DFT results

| Formula | System | Theory | Remark | Initial-state Zn 1s core-level shift (CLS) from the mean Zn binding energy in the defect-free film [eV] | Initial-state chemical shift of the Zn 1s XPS binding energy from the same atom's defect-free value [eV] |
|---|---|---|---|---|---|
| a-InGaZnO4 (low density, 5.53 g/cc) | Zn atom (bonded to 4 O; 3.57 Å from the defect) at an O vacancy holding one H (charge +1; as H on metal; the missing O was bonded to 1 In and 2 Zn; nearest metals Zn at 1.5 Å, Zn at 1.6 Å, In at 2.5 Å, Ga at 2.9 Å and Zn at 3.4 Å) | DFT (r2SCAN) | not checked against measurements; a learned potential made the glass; without the cell's charged background, about 0.2 eV higher per unit of positive charge; with the core hole its sign may differ | -0.49 | -0.17 |